tetragonal CaYTe₂ (space group P4/mmm, tetragonal) / r2SCAN+rVV10 / density 5.32 g/cm^3 / decomposition energy ΔEd (compound minus competing phases) 33 meV atom⁻¹ / cohesive energy Ec 4.61 eV/atom / total DOS at the Fermi energy 0.33 per eV per atom
monoclinic BiOBr₂ (space group C2/m, monoclinic) / r2SCAN+D4 / average volume per atom 24.5 Å³ per atom
CdP2 (space group Pna21) / HSE / formation enthalpy -0.20 eV/atom
Zr3SiO8 (space group I-42m) / r²SCAN / ε∞ 4.62 / lowest zone-centre optical mode frequency 131 cm-1 / maximum zone-center phonon frequency with LO-TO splitting 926 cm-1
orthorhombic Ti₂N₂IBr (space group Cmcm, orthorhombic) / r2SCAN+D4 / average volume per atom 20.2 Å³ per atom
tetragonal RbSCN (space group P4/nmm, tetragonal) / r2SCAN+rVV10 / pressure derivative of the average refractive index (dn/dP) 28.47 10⁻³ per GPa / maximum stress-optic coefficient 42 per TPa / largest longitudinal-mode acousto-optic figure of merit 27.11 10⁻¹⁵ s³/kg / highest value of the Brillouin figure n⁷p²/(ρv) 739.7 10⁻⁹ m² s/kg
monoclinic Ge₂Te₃I₄ (space group C2/m, monoclinic) / HSE / calculated minimum direct band gap 1.40 eV
monoclinic Ba₃AgO₄F (space group C2/m, monoclinic) / r2SCAN+rVV10 / density 5.92 g/cm^3 / decomposition energy ΔEd (compound minus competing phases) 217 meV atom⁻¹ / cohesive energy Ec 4.71 eV/atom
monoclinic Sb₂S₃ (space group P2₁/m, monoclinic) / r2SCAN+rVV10 / density 4.51 g/cm^3 / decomposition energy ΔEd (compound minus competing phases) 21 meV atom⁻¹ / cohesive energy Ec 3.26 eV/atom [lab value: Sb2S3 (Pnma): density = 4.64 g/cm³ (288 to 298 K), cohesive energy = 3.12 eV per atom (heats of formation)]
orthorhombic Zn₁₄As₂S₁₇ (space group Amm2, orthorhombic) / r2SCAN+rVV10 / density 3.90 g/cm^3 / decomposition energy ΔEd (compound minus competing phases) 29 meV atom⁻¹ / cohesive energy Ec 3.31 eV/atom / total DOS at the Fermi energy 0.00 per eV per atom
La2GeI2 (space group R-3m), temperature: 300, bands: hse06, carriers: holes, doping: 19 / strained cells' levels (r2SCAN, without spin-orbit coupling) / valence-band deformation potential 1.6 eV
tetragonal NaGaTe₂ (space group I4/mcm, tetragonal) / r2SCAN+rVV10 / density 5.10 g/cm^3 / cohesive energy Ec 3.00 eV/atom
cubic NaTaKr₂F₆ (space group Fm3̄m, cubic) / DD-r2SCANH with spin-orbit coupling / calculated band gap Eg 9.87 eV
cubic Cs₃Na₃Lu₂F₁₂ (space group Ia3̄d, cubic) / r²SCAN / average volume per atom 19.8 Å³ per atom
TiBr2F2 (space group I4/mmm) / r2SCAN+D4 / density 3.56 g/cm^3 / decomposition energy ΔEd (compound minus competing phases) 24 meV atom⁻¹
LiAlF4 (space group Cccm), gap: HSE06, wavelength: 589, thickness: 500 / an independent-particle absorption spectrum (r2SCAN, shifted to HSE06's gap) / calculated absorption onset relative to the band gap 0.64 eV / polarization anisotropy of the absorption onset 0.16 eV / absorption coefficient at 589 nm 0.00 per μm / theoretical maximum solar cell efficiency for a film 500 nm thick 0.0 % / optical constant n at 589 nm 1.32 / birefringence at a wavelength of 589 nm 0.005
Ba5Ga5Bi (space group P-6m2) / PBEsol with the coupling to phonons / Sommerfeld constant γ 8.93 mJ/(mol K²)
trigonal Ge₂TeI₂ (space group P3̄m1, trigonal) / r²SCAN / ε∞ 13.61
tetragonal TlAlF₄ (space group I4/mcm, tetragonal) / r²SCAN / density 6.19 g/cm^3 / decomposition energy ΔEd (compound minus competing phases) -22 meV atom⁻¹ / cohesive energy Ec 4.79 eV/atom [lab value: TlAlF4 (tetragonal, P4/mmm): density = 6.09 g/cm³]
Ba4Sb4I3 (space group I4/mmm) / r²SCAN / spectral width of the hyperbolic region 1.52 eV / CIELAB chroma 13 / perceptual lightness L* 65 / red–green coordinate a* 5 / colour coordinate b* 12 / minimum principal-axis plasma energy ħω_p,min 0.02 eV
L10 PdZn (space group P4/mmm, tetragonal) / r²SCAN / formation enthalpy -0.60 eV/atom
monoclinic Ga(NH₃)H₃ (space group P2₁/m, monoclinic) / r²SCAN / Vzz(Ga) 15.85 10²¹ V/m² / Ga quadrupolar asymmetry parameter ηQ 0.13 / ⁶⁹Ga nuclear quadrupole resonance frequency 32.86 MHz / nuclear quadrupole coupling constant (NQCC) of gallium-69 65.55 MHz
Na2WO4 (space group C2/c) / HSE / calculated band gap Eg 5.44 eV
hexagonal Ir₄ZnB (space group P6̄m2, hexagonal) / the learned potential PET-MAD, at its own relaxed structure and not DFT's / MLIP-relaxed volume 12.96 Å³ per atom / ML-potential energy of formation for structures optimised with the same potential -0.097 eV/atom / MLIP energy above competing phases (MLIP-relaxed structures) 125 meV atom⁻¹